Simulation summary

- YHOS(010) surface (space group P2_1/m, no. 11), 7.7 Å slab: DFT-LDA E_vac − E_CBM 2.47 eV
- NbCrTe5(010) surface (space group P2_1/m, no. 11), 7.6 Å slab: PET-OMat-S (machine-learned potential) γ_surf 0.52 J m⁻²
- CsRbK2Cl4 (space group P2/m), neutral Rb vacancy, 32-atom cell, from the pure elements: PET-OMat-S (machine-learned potential) defect formation energy 3.12 eV
- Mn4RhCo3 (space group I4/mmm), (100) surface, 4.0 Å film: hybrid DFT (HSE06) calculated band gap 0.00 eV